{"compound": "NaLi₂LaP₂", "space_group": "No. 164", "system": "(112̄0) face, 8.6 Å thin film", "method": "optB88-vdW", "theoretical band gap [eV]": 1.1}
{"compound": "trirutile ZnTa₂O₆", "system": "Ru_Ta, 1 in every 8 substituted", "method": "PBEsol+SOC", "net spin moment of the cell [μB]": 2.992, "largest spin moment on one atom [μB]": 1.852, "largest orbital moment on one atom, in size [μB]": 0.030}
{"compound": "CoTeBr", "space_group": "Pmmn", "system": "sheet, 1 layer", "method": "HSE06", "theoretical band gap [eV]": 0.0}
{"compound": "chalcopyrite CdSnP₂", "space_group": "No. 122", "system": "Ga_Cd, 1 in every 8 substituted", "method": "LDA", "substitution energy [eV]": 0.1}
{"compound": "ordered In₀.₈₇₅Ga₀.₁₂₅Se₀.₆₂₅S₀.₃₇₅", "space_group": "No. 156", "method": "LDA", "remark": "doubtful: it includes the strain energy of another functional's geometry", "formation energy [eV/atom]": -0.5}
{"compound": "KLaS2", "space_group": "R-3m", "system": "Bi substituting for La, 1 in 7", "method": "HSE06", "lattice constant a [Å]": 4.259, "lattice constant c [Å]": 22.06, "mean distance from the doped site to its 6 nearest neighbours [Å]": 2.861, "change in volume per atom [%]": -0.961}
{"compound": "NbWCrN₃", "space_group": "No. 8", "system": "Va_Cr×, 24-atom supercell, elemental reference states", "method": "PBEsol", "formation energy [eV]": 0.7}
{"compound": "TaIr", "space_group": "No. 141", "system": "Nb_Ta, 1 in every 18 substituted", "method": "r2SCAN", "substitution energy [eV]": 0.1}
{"compound": "AlSiTe", "space_group": "R-3m", "system": "sheet, 1 layer", "method": "r²SCAN+rVV10", "hole mass (harmonic mean over directions) [m_e]": 2.632}
{"compound": "ThTa₂O₇", "space_group": "No. 2", "system": "Va_O× (site 7 of 7), 40-atom supercell", "method": "BEEF-vdW", "theoretical widest gap near the Fermi level [eV]": 2.015, "theoretical gap between filled and empty levels [eV]": 1.073}
{"compound": "NbSn₂S₃Se₃", "space_group": "No. 156", "system": "Cl_Se (site 1 of 3), 1 in every 12 substituted", "method": "vdW-DF2", "remark": "doubtful: the average over energy may be far from the value at the Fermi level itself, and can even change the other way", "density of states within about 0.4 eV of the Fermi level [states/eV per atom]": 0.281}
{"compound": "Ge₉Si₅", "space_group": "No. 8", "system": "Sb_Ge (site 2 of 9), 1 in every 27 substituted", "method": "LAK", "remark": "doubtful: it includes the strain energy of another functional's geometry", "substitution energy [eV]": 1.3}
{"compound": "La3Cu", "space_group": "P4/mmm", "method": "PBEsol", "remark": "without LO-TO splitting", "highest zone-center phonon frequency [cm-1]": 111}
{"compound": "Mg₅In₆Ga", "space_group": "No. 71", "system": "Cd_Mg (site 3 of 3), 6.67% Cd substitution", "method": "HSE06", "density of states within about 0.4 eV of the Fermi level [states/eV per atom]": 0.354}
{"compound": "Ti₂NbAl₉", "space_group": "No. 139", "system": "vanadium incorporated on the Ti sublattice, 1 in every 8 substituted", "method": "HSE06", "density of states within about 0.4 eV of the Fermi level [states/eV per atom]": 0.265}
{"compound": "MgLaY", "system": "(100) thin film, thickness ≈ 8 Å, Zn substituted for the outermost Mg", "method": "PBEsol", "work function [eV]": 3.1}